DFT results

| crystal | symmetry | system | theory | substitution energy E_sub [eV] |
|---|---|---|---|---|
| tetragonal CrMnAl | No. 107 | Nb replacing Cr, 1-in-9 replacement | GGA-PBEsol | 0.65 |
| tetragonal ordered Cd0.8Hg0.2Se0.2Te0.8 | No. 82 | P replacing Te, 1-in-12 replacement | r²SCAN | 1.63 |
| monoclinic BaN6 | No. 11 | La replacing Ba, 1-in-4 replacement | MACE-MPA-0 (machine-learned potential) | -0.07 |
| Rb2IrO2F4 | C2/m | N substituting for O, 1 in 8 | SevenNet-l3i5 (machine-learned potential) | 3.31 |